Computed values

When KAsS2 (space group R-3m) is calculated with PBE, the formation energy is -0.57 eV atom⁻¹. When AgBiS2 (phase not stated) is measured, the formation enthalpy is -118.6 kJ/mol, or -0.3073 eV/atom (298 K, EMF). When silver bismuth sulfide (space group R-3m) is calculated with PET-OMAD-S (machine-learned potential), the formation energy is -0.27 eV atom⁻¹. We ran PET-OMAD-S (machine-learned potential) on HgZn2S2Te (space group P3m1) and found that its formation energy is -0.42 eV atom⁻¹. We ran AM05 on AlCo2Ta (space group P4/mmm) and found that its formation energy is -0.41 eV atom⁻¹. We ran MACE-MPA-0 (machine-learned potential) on SnSrP (space group P4/nmm) and found that its formation energy is -0.76 eV atom⁻¹. We ran r2SCAN+D3(BJ) on Li2K2TeS (space group Imma) (remark: doubtful: it includes the strain energy of another functional's geometry) and found that its formation energy is -1.36 eV atom⁻¹. We ran PBEsol on CdPbSe2 (space group P-4m2) and found that its formation energy is -0.38 eV atom⁻¹. When Ag4CdMg3 (space group Im-3m) is calculated with PET-OMAD-S (machine-learned potential), the formation energy is -0.21 eV atom⁻¹.